formula, space group, theory, remark, highest Γ-point phonon frequency [cm-1]
Cd2Al2Se3Te2, P-3m1, PBEsol+D3(BJ), without LO-TO splitting, 464